Simulation summary

At the HSE06 level, an O vacancy with added N near the interface of amorphous Al2O3 on amorphous InGaZn4O7 (0.4 Å into the amorphous Al2O3 from interface 2) (remark: one site in one model; this method missed its lab check) shows a transition level above valence band of amorphous InGaZn4O7 (+1/-1) of 1.53 eV. According to r²SCAN, oxygen vacancy with incorporated hydrogen near the interface between amorphous HfO₂ and the amorphous InGaZn₄O₇ beneath it (6.7 angstroms inside the InGaZn₄O₇ (amorphous) from interface 1) (remark: one site in one model; one charge is only metastable; the glass itself may hold the carrier; the passivant doesn't stay bonded at the defect; includes a wider rearrangement of the stack; its depth differs with its charge; the same calculation in HSE06 missed its lab check) has a transition level above valence band of amorphous InGaZn4O7 (+3/+1) of 1.85 eV.